Simulation summary

## NbWS2Se2 [P-6m2, #187], neutral vacancy on the Se sublattice (V_Se), supercell size: 24 atoms, reference: pure elements
DFT (PBE) results
remark: doubtful: it includes the strain energy of another functional's geometry
formation enthalpy: 1.8 eV

## Cs3Rb3Cl3IBr2 [Cmm2], neutral Rb interstitial, 36-atom cell, from the pure elements
r2SCAN meta-GGA results
remark: doubtful: it includes the strain energy of another functional's geometry
formation enthalpy: 3.8 eV

## Mg2ZnO3 [Immm], neutral O vacancy (site 2 of 2), 30-atom cell, from the pure elements
DFT (PBE) results
formation enthalpy: 5.5 eV

## Hf3ZrO8 [I-42m, #121], neutral interstitial Hf (Hf_i), supercell size: 24 atoms, reference: pure elements
DFT (PBE) results
remark: doubtful: it includes the strain energy of another functional's geometry
formation enthalpy: 5.0 eV

## Y2TaNbO8 [C2, #5], neutral interstitial O (O_i), supercell size: 24 atoms, reference: pure elements
DFT (PBEsol) results
remark: doubtful: it includes the strain energy of another functional's geometry
formation enthalpy: 1.2 eV

## 211 MAX phase Zr2AlC, neutral vacancy on the Al sublattice (V_Al), supercell size: 32 atoms, reference: pure elements
MACE-MPA-0 (machine-learned potential) results
formation enthalpy: 2.1 eV

## Zn4Te3S [P-43m, #215], neutral vacancy on the Zn sublattice (V_Zn), supercell size: 32 atoms, reference: pure elements
PET-OMat-S (machine-learned potential) results
formation enthalpy: 2.0 eV

## beta-AgMgSb [P4/nmm], neutral Mg-on-Ag antisite, 24-atom cell, from the pure elements
DFT (PBE) results
remark: doubtful
formation enthalpy: -0.5 eV

## W2MoSi6 [C222], neutral W vacancy, 36-atom cell, from the pure elements
MS2 results
remark: doubtful: it includes the strain energy of another functional's geometry
formation enthalpy: 2.4 eV

## SnGeO4 [Cmmm], neutral Ge vacancy, 24-atom cell, from the pure elements
DFT (PBEsol) results
formation enthalpy: 11.6 eV

## TaMo3S8 [Pmm2, #25], neutral antisite S on the Mo sublattice (S_Mo) (site 2 of 3), supercell size: 24 atoms, reference: pure elements
DFT-LDA results
remark: doubtful: it includes the strain energy of another functional's geometry
formation enthalpy: 5.3 eV

## Hf3C2N [I4/mmm, #139], neutral vacancy on the Hf sublattice (V_Hf) (next to 5 C and 1 N), supercell size: 30 atoms, reference: pure elements
PET-OMAD-S (machine-learned potential) results
formation enthalpy: 7.3 eV

## SiGe [I-4m2, #119], neutral antisite Si on the Ge sublattice (Si_Ge) (next to 2 Ge and 2 Si), biaxially strained by -0.8% in the (001) plane, supercell of 30 atoms, germanium-rich
DFT (PBE) results
remark: doubtful: it includes the strain energy of another functional's geometry
formation enthalpy: -0.1 eV

## Ta2NbC3 [P-3m1], neutral N interstitial, 24-atom cell, from the pure elements
optB88-vdW results
remark: doubtful: it includes the strain energy of another functional's geometry
formation enthalpy: 3.9 eV

## Hf2Zr3CN4 [Cm, #8], neutral vacancy on the Zr sublattice (V_Zr) (site 1 of 3), supercell size: 30 atoms, reference: pure elements
LAK results
remark: doubtful: it includes the strain energy of another functional's geometry
formation enthalpy: 4.5 eV

## W4SSe7 [P3m1, #156], neutral vacancy on the Se sublattice (V_Se) (site 2 of 7), supercell size: 36 atoms, reference: pure elements
optB88-vdW results
remark: doubtful: it includes the strain energy of another functional's geometry
formation enthalpy: 2.6 eV